Ti4IrC2 [Cmcm] by r²SCAN → interband ε2 (3 eV) 18, interband ε2 (5 eV) 10
Sr2Pt5Ga4 [Fmmm] by r²SCAN → states at the Fermi level 0.30 per eV per atom
KAgReCl6 [P-31c] by HSE → calculated least direct gap 2.92 eV
La2NiPt3Sn4 [P-4m2] by r²SCAN → states at the Fermi level 0.57 per eV per atom
SrYMg2Au4 [R-3m] by r²SCAN → states at the Fermi level 0.50 per eV per atom
PtSnS [Pca21] by r²SCAN → electron density of states mass 0.60 m_e, effective density of conduction states at 300 K 1.2e+19 per cm³, distance to the next conduction band 0.26 eV, hole mass 0.50 m_e, hole density of states mass 1.7 m_e, effective density of valence states at 300 K 5.5e+19 per cm³
LaCuAs2 [Fmm2] by r²SCAN → resistivity times mean free path along worst axis 493 ×10⁻¹⁶ Ω m²
CrPSeS3 [C2/m] by r2SCAN+rVV10 shifted to the HSE06 gap → refractive index at 589 nm (nearly perpendicular to the ab plane) 2.52, refractive index at 589 nm (along b) 2.96, refractive index at 589 nm (at 3° from a) 3.09
La3RhAg [Cmcm] by r²SCAN (remark: metallic, and in good metals electrons carry most of the heat) → bulk over shear modulus 4.01, longitudinal sound speed 2.87 km/s, transverse sound speed 1.24 km/s, mean sound speed 1.40 km/s, Debye temperature 136 K, minimum lattice thermal conductivity 0.31 W/(m K)
Ba3LaRuIrO9 [P63mc] by r²SCAN → electrons per atom (filled shells, Ba 5p) 5.9, band centre from the valence band top (filled shells, Ba 5p) -12.51 eV, electrons per atom (filled shells, La 5d) 1.3, band centre from the valence band top (filled shells, La 5d) -3.76 eV, electrons per atom (filled shells, La 4f) 0.3, band centre from the valence band top (filled shells, La 4f) -2.89 eV
AgTi2S4 [Fd-3m] by r2SCAN + SOC → orbital moments (spins along a, Ti) -0.007 μB
CsRbFeF6 [I-4m2] by r2SCAN+U → calculated least direct gap 0.59 eV